formula  symmetry  measured  functional  result
CaSc2S4  Pnma  -  r2SCAN meta-GGA  density 2.95 g/cm³; energy above competing phases -5 meV/atom; cohesive energy 5.41 eV/atom
Sr2HfGeO6  P4/mbm  -  r2SCAN+rVV10  magnetic moment 0.00 μB per atom
ZnCuPt$_{2}$  I4/mmm, #139  -  r2SCAN+rVV10  bulk modulus 215 GPa
IrBa$_{3}$Br$_{3}$  Pm-3m, #221  -  HSE06 hybrid DFT  calculated least direct gap 1.59 eV
rock-salt gadolinium(II) oxide  -  -  DFT (PBE)  magnetic moment 0.00 μB per atom
TaMnCo2As2  I-42d  -  DFT (PBE)  volume 15.1 Å³ per atom
Sn$_{4}$PtCs$_{4}$  P4$_{2}$/n, #86  -  HSE06 hybrid DFT  calculated band gap 0.88 eV
Fe$_{3}$NiLi$_{2}$F$_{12}$  P2, #3  -  r2SCAN+U  calculated band gap 0.77 eV
Cs2PdF4  P4/mmm  -  r2SCAN+rVV10  shear modulus 11 GPa; Young's modulus 28 GPa
anorpiment (diarsenic trisulfide)  -  As2S3 (amorphous): optical gap = 2.34 eV (optical absorption)  HSE06 hybrid DFT  calculated band gap 2.67 eV
InWRu$_{2}$  Fm-3m, #225  -  r2SCAN meta-GGA  formation energy 0.09 eV per atom
GaAu$_{3}$  Pmmn, #59  -  r2SCAN meta-GGA  formation energy -0.05 eV per atom